## a-InGaZnO (In:Ga:Zn = 3:1:1), Ga atom (neighbours O at 1.80, 1.80, 1.84 and 1.88 Å; nearest metal Ga at 2.92 Å; 2.58 Å from the defect) at interstitial H (charge +1; as a hydroxyl; nearest metals In at 2.5 Å, Ga at 2.6 Å, Zn at 2.6 Å, In at 2.6 Å and In at 2.7 Å)
r2SCAN meta-GGA results
remark: such values missed their lab check; a learned potential made the glass
quadrupole coupling C_Q of ⁷¹Ga: -26.6 MHz
field-gradient asymmetry η: 0.66

## surface step Si₃H₈* → SiH₃SiH₂* + SiH₃* on Si-terminated tetragonal WSi₂(112) with a preadsorbed CH₃ coverage of 4.8 nm⁻², 1.24 nm² cell
optB88-vdW//rev-vdW-DF2 results
remark: the same calculation in rev-vdW-DF2 missed its lab check on clean surfaces' barriers; the barrier may be too high, as the path starts above the reactants' lowest state; the layer rearranges into a higher form than its reference, and a lower one may exist; DFT didn't follow the whole path
activation barrier from the adsorbed reactant: 1.74 eV
energy of the transition state relative to the gas-phase reactant: 1.23 eV
energy of the transition state less that on the clean surface, both relative to the gas: 1.25 eV